## monoclinic Cd3HgS3Se (Cm), substitutional Au impurity at the Hg site (AuHg), 1 out of 4
DFT (LDA) results
remark: doubtful: it includes the strain energy of another functional's geometry
substitutional energy: 1.45 eV

## trigonal Mg3Nb6O11 (P-3m1), substitutional Ta impurity at the Nb site (TaNb), 1 out of 12
DFT (r2SCAN) results
substitutional energy: -0.02 eV

## ScInO (R-3m), (10-11) surface, 11.8 Å film
GAM results
remark: doubtful: it includes the strain energy of another functional's geometry
surface energy per unit area: 0.80 J m-2

## Zr3Se4Te2 (C2/m), sheet, 1 layer
HSE06+D3(BJ) results
EA: 4.89 eV

## H2CoO2 (P-3m1), sheet, 2 layers
DFT (LDA) results
net magnetic moment μ: 0.60 μB/atom

## trigonal Ir2InO6 (P-31m)
DFT (PBEsol) results
remark: doubtful
mean atomic volume: 11.6 Å³/atom

## monoclinic MgCd4SeTe4(010) surface (Cm), slab thickness = 9.1 Å
TM results
ionization energy: 5.54 eV

## tetragonal BaSr3S4(110) surface (P4/mmm), slab thickness = 12.2 Å
DFT (r2SCAN) results
ionization energy: 4.51 eV